r²SCAN predicts that near-interfacial V_O in an amorphous SiO2/InGaZnO4 bilayer, both layers amorphous (1.3 Å into the amorphous InGaZnO4 from interface 1, at a site bonded to 1 Ga + 2 In) (remark: one site in one model; shallow levels aren't counted; a lower structure may be missing) has a charge state stable throughout the band gap of amorphous InGaZnO4 of 2 e.
RPBE//r²SCAN+rVV10 predicts that the removal of one surface atom as AlF3(g) on initially bare amorphous Al2O3, after adsorbing 2.7 HF per nm² (1.11 nm² cell) (remark: not checked against measurements; a rebuilt layer, which a real surface needn't reach; an upper bound; one patch of a glass that a learned potential made) has a lowest-energy removal cost among the sites examined, any ligands taken off the surface of 4.05 eV.
HSE06//r²SCAN+rVV10 gives the removal of one surface atom as SiH2(g) on Si(110), each top Si atom capped by one H, after adsorption of 3.2 H nm⁻² (1.25 nm² cell) (remark: not checked against measurements; a rebuilt layer, which a real surface needn't reach; an upper bound) a lowest-energy removal cost among the sites examined, any ligands taken off the surface of 2.70 eV.
rev-vdW-DF2 gives Cl elimination from adsorbed cyclo[CH(SiCl2)CHCHCHCH] to adsorbed cyclo[CH(SiCl)CHCHCHCH] plus adsorbed Cl on the Si-terminated Mo3Si(110) surface (remark: not checked against measurements) a ΔEr (each adsorbed species calculated separately) of 0.33 eV.
HSE06-D3(BJ)//r²SCAN+rVV10 predicts that the ligand transfer F* + AlCl(CH3)2 → CH3* + AlFCl(CH3), which hands CH3 to a top Al atom (originally bonded to 4 F and 2 O) on glassy AlOF (1.39 nm² cell) (remark: r2SCAN+rVV10 missed its lab check on barriers; a higher saddle may lie on the way; a lower path may exist; one site of one small amorphous model; other bonds change too; the barrier may be largely the molecule's release from another site; the starting site has a lower form) has a barrier height measured from the adsorbed state of 2.03 eV.
LAK on r²SCAN geometries predicts that an In atom (bonded to 5 O at 2.08 to 2.15 Å) in amorphous In-Ga-Zn oxide (In:Ga:Zn = 2:1:2) (defect-free, quenched sample 1) (remark: such values missed their lab check, which had only other elements; a learned potential made the glass) has a ¹¹⁵In NMR quadrupolar coupling parameter C_Q of 272 MHz.
optB88-vdW//r²SCAN+rVV10 predicts that the reaction [C2H5O]* + HfCl4 → Cl* + [C2H5O]HfCl3 at a full inhibitor layer of ethanol (bound by EtOH → C2H5O* + ½ H2; 5.7 per nm²) on bare Ru(0001) (1.57 nm² cell) (remark: not checked against measurements; a lower path may exist; from a constrained structure, not a true saddle; the top may be a constrained point on the way into the layer) has a transition-state level, with the zero of energy at the separated reactants of -0.22 eV.
r²SCAN predicts that wurtzite AlN with Zn on 25% of the cation sites and Hf on 25% of the cation sites (stress-free, one quasi-random Al24Zn12Hf12N48 cell, single domain) (remark: the same calculation in r2SCAN+rVV10 missed its lab check) has a piezoelectric strain constant d33 of 24.6 pm/V, a piezoelectric strain constant d31 of -8.6 pm/V, a piezoelectric strain constant d15 of -3.0 pm/V and a d33,f with in-plane substrate clamping, along c of 13.98 pm/V.
HSE06-D3(BJ)//r²SCAN+rVV10 gives the reaction SiHCl3(g) → SiHCl2* + Cl* (dissociative adsorption) at the two atoms of one dimer (bare Si and bare Si) on Si(001)-(2×1):H with one Ge atom in the nearest like top-layer position not directly bonded to the reaction site, which is itself not part of the H coverage (2.36 nm² cell) (remark: r2SCAN+rVV10 missed its lab check on barriers) a ΔE‡ (from the adsorbed state) of 0.14 eV, a ΔE‡ measured from the infinitely separated reactants of -0.39 eV, a reverse activation barrier Ea(rev) of 2.25 eV and a max(Ej − Ei) over all states i and later states j of the reaction path of 0.14 eV.
RPBE//rev-vdW-DF2 predicts that the surface reaction O3_ads → O2_ads + O_ads on single-crystal Cu(111) (remark: not checked against measurements) has a ΔEr (each adsorbed species calculated separately) of -1.41 eV.
r²SCAN predicts that an Ru atom inserted into amorphous Ni50Ta50 (relaxed from the largest voids, mean over sites) (remark: a learned potential made the glass) has a net atomic charge of Ru from Bader analysis, saddle point of the easiest hop of -1.02 e, a Ru Bader volume in the transition state for the lowest-barrier migration hop of 17.3 Å^3, a magnetic moment of Ru at the saddle point of the jump with the lowest migration barrier of 0.0 μB and a closest-atom distance from Ru at the transition state of the lowest-barrier diffusion hop of 2.39 angstrom.
HSE06 on r²SCAN geometries predicts that an O atom (neighbours Ga at 1.86 Å (which has 4 O), Ga at 1.89 Å (3 O), Ga at 1.90 Å (4 O); 2.96 Å from the defect) at an O vacancy (charge +1; the missing O was bonded to 2 Ga and 2 Zn; nearest metals Ga at 1.8 Å, Zn at 2.0 Å, Zn at 2.2 Å, Ga at 2.3 Å and Ga at 3.2 Å) in amorphous Ga-Zn mixed oxide with a molar Ga-to-Zn ratio of 5:1 (remark: not checked against measurements; a learned potential made the glass; this form is never the stable one in HSE06) has a ¹⁷O isotropic hfcc of -67.7 MHz, a smallest-magnitude principal component of the oxygen-17 hyperfine interaction of -58.7 MHz, a principal ¹⁷O hyperfine coupling constant of intermediate magnitude of -59.4 MHz and a ¹⁷O hyperfine principal value (largest in magnitude) of -85.1 MHz.